trigonal Pd12Nb3Ti [P-3m1, trigonal]; r²SCAN; D(E) averaged from about 0.4 eV below to about 0.4 eV above EF 0.822 states/eV per atom
trigonal TaHf3Se7Te [P3m1, trigonal]; HSE06; D(E) averaged from about 0.4 eV below to about 0.4 eV above EF 0.214 states/eV per atom
monoclinic Ir10VNb [C2/m, monoclinic], in the ZrNbIr10 lattice; PBEsol; D(E) averaged from about 0.4 eV below to about 0.4 eV above EF 0.760 states/eV per atom; arithmetic mean of the Voigt and Reuss shear moduli 196.2 GPa; E_VRH 482.2 GPa; Poisson's ratio (Voigt–Reuss–Hill average) 0.229; isotropic aggregate VP 5.350 km/s; transverse elastic wave velocity in the polycrystal 3.173 km/s
orthorhombic Ni7PdPtFe3 [Pmmm, orthorhombic]; rMGGAC; D(E) averaged from about 0.4 eV below to about 0.4 eV above EF 0.658 states/eV per atom; near-EF spin polarization -54.11 %; largest atomic spin magnetic moment 3.328 μB
Ga2CrTeO8 [Cmmm], +1.2% biaxial strain in the (001) plane; LDA+SOC; D(E) averaged from about 0.4 eV below to about 0.4 eV above EF 0.207 states/eV per atom; largest atomic spin magnetic moment 1.941 μB; magnitude of the largest atomic orbital magnetic moment 0.022 μB
Hf3NbO8 [Cmmm], +2% uniaxial strain along [001]; r2SCAN+D3(BJ)-ATM (remark: doubtful: a missing or small moment may come from starting with too little spin, or none); D(E) averaged from about 0.4 eV below to about 0.4 eV above EF 0.407 states/eV per atom
trigonal ordered SnS1.25Te0.75 [P3m1, trigonal], -1% strain applied along the [1-100] axis; rev-vdW-DF2; D(E) averaged from about 0.4 eV below to about 0.4 eV above EF 0.366 states/eV per atom; E(ε) − E(0) 0.508 meV per atom; σ (uniaxial, tension positive) -0.568 GPa
trigonal Pt3SeS3Te2 [P3m1, trigonal], P3m1 site ordering, fraction of unlike pairs = 17%; r2SCAN+D3(BJ); D(E) averaged from about 0.4 eV below to about 0.4 eV above EF 0.256 states/eV per atom; total energy minus that of the P3m1 configuration in which 33% of pairs are unlike -1.025 meV per atom
monoclinic La6PAs5 [C2/m, monoclinic], shear strain of +4.5% between the [001] and [010] directions; BLYP; D(E) averaged from about 0.4 eV below to about 0.4 eV above EF 0.141 states/eV per atom
orthorhombic Ni5CoFe4Mn2 [Pmm2, orthorhombic], +0.5% strain applied along the [010] axis; HSE06; D(E) averaged from about 0.4 eV below to about 0.4 eV above EF 0.381 states/eV per atom; near-EF spin polarization -43.98 %; largest atomic spin magnetic moment 3.753 μB
monoclinic LuLa5As6 [C2/m, monoclinic]; r²SCAN; D(E) averaged from about 0.4 eV below to about 0.4 eV above EF 0.086 states/eV per atom
monoclinic MoPtO4 [P2/c, monoclinic]; r²SCAN; D(E) averaged from about 0.4 eV below to about 0.4 eV above EF 0.388 states/eV per atom
trigonal Ga2In4N3As3 [P3m1, trigonal]; r2SCAN-L; D(E) averaged from about 0.4 eV below to about 0.4 eV above EF 0.133 states/eV per atom
hexagonal Al3NiCoIrZr3 [P-62c, hexagonal]; PBEsol; D(E) averaged from about 0.4 eV below to about 0.4 eV above EF 0.543 states/eV per atom; relative energy E_rel (reference: P-6 ordering) 4.506 meV per atom
tetragonal Mn5WSc4 [P4/mmm, tetragonal], FM state; r²SCAN; D(E) averaged from about 0.4 eV below to about 0.4 eV above EF 1.059 states/eV per atom; near-EF spin polarization -33.86 %; largest atomic spin magnetic moment 3.900 μB
orthorhombic Co6TiSi5 [Cmmm, orthorhombic], under 1.5 GPa pressure; r²SCAN; D(E) averaged from about 0.4 eV below to about 0.4 eV above EF 0.368 states/eV per atom; near-EF spin polarization 21.99 %; largest atomic spin magnetic moment 1.103 μB
monoclinic Al3Sc6Cd2Mg [C2/m, monoclinic]; r²SCAN; D(E) averaged from about 0.4 eV below to about 0.4 eV above EF 0.648 states/eV per atom; arithmetic mean of the Voigt and Reuss shear moduli 42.23 GPa; E_VRH 106.5 GPa; Poisson's ratio (Voigt–Reuss–Hill average) 0.261; isotropic aggregate VP 5.707 km/s; transverse elastic wave velocity in the polycrystal 3.245 km/s
tetragonal Al5CoRu5Nb [I-4m2, tetragonal], under 9 GPa pressure; HSE12s; D(E) averaged from about 0.4 eV below to about 0.4 eV above EF 0.307 states/eV per atom
orthorhombic molybdenum monoarsenide [Cmcm, orthorhombic]; mBEEF; D(E) averaged from about 0.4 eV below to about 0.4 eV above EF 0.640 states/eV per atom
CrV2WN4 [P-6m2], P-6m2 order with 9% unlike pairs; MS0; D(E) averaged from about 0.4 eV below to about 0.4 eV above EF 0.523 states/eV per atom
tetragonal Co12NbTaTi2 [P4/mmm, tetragonal]; WC; D(E) averaged from about 0.4 eV below to about 0.4 eV above EF 1.257 states/eV per atom
rhombohedral Zn2SbFe3O8 [R-3m, rhombohedral]; PBEsol; D(E) averaged from about 0.4 eV below to about 0.4 eV above EF 0.450 states/eV per atom; near-EF spin polarization -82.04 %; arithmetic mean of the Voigt and Reuss shear moduli 55.90 GPa; E_VRH 150.4 GPa; second-order elastic constant C11 220.2 GPa; second-order elastic constant C12 125.4 GPa
orthorhombic SnCdPb2Te4 [Imma, orthorhombic], Imma site ordering, fraction of unlike pairs = 62%; LDA (remark: doubtful); D(E) averaged from about 0.4 eV below to about 0.4 eV above EF 0.143 states/eV per atom
trigonal Sb2AlPAs2 [P3m1, trigonal], under 3 GPa pressure; r²SCAN; D(E) averaged from about 0.4 eV below to about 0.4 eV above EF 0.215 states/eV per atom
trigonal CGe13Si2 [P3m1, trigonal], (0001) in-plane biaxial strain of +2%, no out-of-plane cell relaxation; PBEsol; D(E) averaged from about 0.4 eV below to about 0.4 eV above EF 0.094 states/eV per atom; E(ε) − E(0) 9.560 meV per atom; average in-plane stress (σxx + σyy)/2 (tensile > 0) 3.553 GPa
hexagonal MoNb2TaS8 [P-6m2, hexagonal], uniaxial [1-100] strain of +4.5%, laterally clamped; vdW-DF-cx; D(E) averaged from about 0.4 eV below to about 0.4 eV above EF 0.547 states/eV per atom
trigonal Mo2NbO8 [P-3m1, trigonal], in the CrMo2O8 lattice; rev-vdW-DF2; D(E) averaged from about 0.4 eV below to about 0.4 eV above EF 0.270 states/eV per atom
monoclinic ReMoS4 [P21/m, monoclinic], under 8 GPa pressure; r2SCAN+D3(BJ); D(E) averaged from about 0.4 eV below to about 0.4 eV above EF 0.267 states/eV per atom
VCrN [P-31m]; HSE06; D(E) averaged from about 0.4 eV below to about 0.4 eV above EF 0.596 states/eV per atom
Zr2Pt2Se5Te3 [P3m1], -2.4% biaxial strain in the (0001) plane; HSE06+D3(BJ); D(E) averaged from about 0.4 eV below to about 0.4 eV above EF 0.182 states/eV per atom
Nb2CoAl4 [Cm], no spin; MS1; D(E) averaged from about 0.4 eV below to about 0.4 eV above EF 0.554 states/eV per atom
orthorhombic Ni7PtMnFe3 [Pmmm, orthorhombic]; PBEsol; D(E) averaged from about 0.4 eV below to about 0.4 eV above EF 0.925 states/eV per atom; near-EF spin polarization -45.82 %; arithmetic mean of the Voigt and Reuss shear moduli 101.7 GPa; E_VRH 262.9 GPa; largest atomic spin magnetic moment 3.058 μB; Poisson's ratio (Voigt–Reuss–Hill average) 0.293